Calculated properties

Formula  Symmetry  Functional  Atomic volume [Å3/atom]
Sc5Te3  P63/mcm, no. 193  DFT (r2SCAN)  22.7